amorphous InGaZnO4, O atom (bonded to 2 In and 1 Ga; 2.97 Å from the defect) at an O vacancy holding one H (charge -1; as H on metal; the missing O was bonded to 1 In and 2 Ga; nearest metals Ga at 1.7 Å, Ga at 1.8 Å, In at 2.4 Å, Zn at 2.8 Å and Zn at 3.2 Å) by r²SCAN (remark: such values missed their lab check; a learned potential made the glass; metals trap two of the electrons, and in HSE06 such forms are almost never as stable as charge +1) => ¹⁷O QCC (C_Q) 4.32 MHz, EFG tensor asymmetry 0.51